When cubic TiAs (space group Fm-3m) is calculated with r²SCAN+rVV10, the shear modulus is 74 GPa and the Young's modulus is 185 GPa.

When Fe3ReO8 (space group C2) is calculated with r²SCAN, the formation energy is -1.58 eV per atom.

We ran r²SCAN on trigonal CuCoCr3Te6 (space group P312) and found that its shear modulus is 26 GPa and its Young's modulus is 68 GPa.

We ran r²SCAN on monoclinic Mn2AlGe2 (space group Cm) and found that its formation energy is -0.11 eV per atom.

When orthorhombic Na3GaAs2 (space group Ibam) is calculated with r²SCAN, the density is 3.27 g/cm³, the energy above competing phases is 0 meV/atom and the cohesive energy is 2.53 eV/atom.

We ran r²SCAN+U+rVV10 on monoclinic Bi2CoO5 (space group P2_1) and found that its density is 8.96 g/cm³ and its energy above competing phases is 23 meV/atom.

We ran r²SCAN on monoclinic Mn2Fe5GaN8 (space group Cm) and found that its formation energy is -0.25 eV per atom.

When cubic Sr3Tc4O12 (space group Im-3m) (double counting: following, bands: r2scan, kelvin: 600) is calculated with r²SCAN+DMFT at 600 K, paramagnetic, the paramagnet's gap by DMFT is 0.0 eV, the lasting local moment by DMFT is 1.00 μB and the instantaneous local moment by DMFT is 1.98 μB.

We ran r²SCAN on Fe4Al2GeSi (space group P1) and found that its net magnetic moment is 0.85 μB per atom.

We ran r²SCAN+U on Ba3Ni2O5 (space group Cmcm) and found that its volume is 17.1 Å³ per atom.

When triclinic TiMo6Se8 (space group P-1) is calculated with r²SCAN+rVV10, the volume is 20.4 Å³ per atom.

We ran r²SCAN on orthorhombic CrO3 (space group Ama2) and found that its formation energy is -1.64 eV per atom. As measured, it has a formation enthalpy of -578 kJ/mol (298 K).

When rhombohedral Co3Ni4Cu (space group R-3m) is calculated with r²SCAN (remark: the magnetic order is undecided), the largest atomic moment is 1.97 μB, the magnetisation is 1.11 T, the size of the spin polarisation at Fermi level is 68 % and the lead of parallel spins over the best other order is 1 meV per magnetic atom.

We ran r²SCANh on KNaNdTaO5 (space group P4/nmm) (remark: 4f levels left out) and found that its computed band gap is 4.76 eV.

When the (0001) surface of hcp Ru (space group P63/mmc) is calculated with PET-MAD, on structures that it relaxed and DFT didn't (remark: on (0001), with the saddle 0.22 eV below the gas), the barrier to splitting gaseous H2 by a learned potential, which relaxed the structures is 0.00 eV.

We ran r²SCAN on tetragonal VCu2Au (space group P4/mmm) and found that its formation energy is 0.08 eV per atom.